Calculated properties

Calculations on the (110) intermetallic Pt3Ni surface (Pmmm, No. 47) (4.4 Å thick) with PBEsol yield a surface energy γ of 1.92 J/m².
With HSE06, we obtain for a (100) slab of iridium silicide Ir2Si (Pnma, No. 62) (5.3 Å thick) a calculated energy band gap of 0.00 eV.
Calculations on the (001) intermetallic IrCo surface (I41/amd, No. 141) (7.4 Å thick) with PBEsol yield a work function of 5.37 eV.
Calculations on PdZrAs2 (P4/nmm) with PET-OMat-S (machine-learned potential) yield a formation enthalpy of -0.73 eV per atom.